Within PBE0@PBE, the (11-20) surface of ordered Mg0.5Zn0.5O (R-3m) (6.1 Å thick film) is found to have an E_vac − E_VBM of 6.70 eV.

The (11-20) surface of ordered PbS0.5Se0.5 (R-3m) (8.6 Å thick film) was studied in GGA-PBEsol, where its E_vac − E_VBM equals 4.73 eV.

Within GGA-PBE, the (11-20) surface of Li2CuAlAs2 (R3m) (8.3 Å thick film) is found to have an E_vac − E_VBM of 3.78 eV.

Within r2SCAN+rVV10, the (11-20) surface of Ga2S3 (gallium(III) sulfide) (R-3) (6.2 Å thick film) (remark: doubtful: the cells may differ in a second way, such as a distortion that only some of them made, so their differences needn't come from the stated change) is found to have an E_vac − E_VBM of 6.76 eV.

Within GGA-PBEsol, the (100) surface of InCl (Cmcm) (4.3 Å film) is found to have an E_vac − E_VBM of 5.50 eV.

Within GGA-PBEsol, the (001) surface of γ-stannous fluoride (P41212) (12.4 Å thick film) is found to have an E_vac − E_VBM of 5.73 eV.

A (100)-oriented slab of SrZnPF (ca. 8 Å thick, outermost zinc exchanged for magnesium) was studied in GGA-PBE, where its E_vac − E_VBM equals 3.53 eV.

Within HSE06@PBE, the (11-20) surface of Zn2PI (R3m) (6.0 Å film) is found to have an E_vac − E_VBM of 6.16 eV.